## Mn₃FeO₄ in #12
r2SCAN+U results
computed E_gap: 1.65 eV

## alpha-HgS
DFT (r2SCAN) results
density: 7.62 g/cm³
energy relative to competing phases: -140 meV per atom
cohesive energy (E_coh): 1.95 eV per atom
expt.: density 8.1 g/cm³ (cinnabar); HgS (phase not stated): cohesive energy 391 kJ/mol (heats of formation)

## Sc₂S₃ in #167
r2SCAN+rVV10 results
K_0: 90 GPa

## BiInS₂ in #193
DFT-PBEsol results
K_0: 48 GPa